Simulation summary

Compound; System; Functional; Remark; Energy of the heaped or upright form less the flat-lying form [eV]
Zn3 cluster on Ti(0001); not reacted with the substrate; PBEsol; "the same calculation in r2SCAN+rVV10 missed its lab check; the program warned about an electronic state; the slab's magnetism may be an artefact"; 1.27
cluster of 2 zinc atoms on a silanized, (101)-oriented α-cristobalite SiO₂ substrate with 2.4 trimethylsilyloxy and 2.4 OH groups per square nanometre; not reacted with the substrate; r2SCAN+rVV10; "this method missed its lab check; may include a change of the surface itself; an atom lies within the surface; the flat form isn't level"; 0.00
In6 adsorbed on single-layer 1T-HfS₂; not reacted with the substrate; PBEsol; "the same calculation in r2SCAN+rVV10 missed its lab check; a larger cell may hold a lower, longer shape"; 0.34
a 2-atom Pt cluster on bare NiAl(110); unreacted with the surface; RPBE; the same calculation in r2SCAN+rVV10 missed its lab check; 2.65
3-atom tin cluster on oxygen-covered Mo(110) (1/2 monolayer, three-fold hollows, 2×1); not reacted with the substrate; PBEsol; the same calculation in r2SCAN+rVV10 missed its lab check; 0.80
cluster of 5 Sn atoms on a MoSe₂ monolayer; not reacted with the substrate; PBEsol; the same calculation in r2SCAN+rVV10 missed its lab check; -0.83
Ti5 cluster on Pt(111); not reacted with the substrate; RPBE; "the same calculation in r2SCAN+rVV10 missed its lab check; a larger cell may hold a lower, longer shape"; 1.57
a 6-atom Mg cluster on bare monoclinic HfO2(-111); unreacted with the surface; r2SCAN+rVV10; "this method missed its lab check; a larger cell may hold a lower, longer shape"; 0.02